Calculated properties

| Formula | Symmetry | Theory | Remark | Top optical phonon [cm-1] |
|---|---|---|---|---|
| NiPd2Ta | No. 123 | HSE03 | without LO-TO splitting | 222 |